compound & symmetry & method & imaginary dielectric function ε_2 (interband only) at 3 eV & imaginary dielectric function ε_2 (interband only) at 5 eV \\
\hline
MgAg₄Ga₄ & C2/m, No. 12 & r2SCAN & 9.4 & 3.4 \\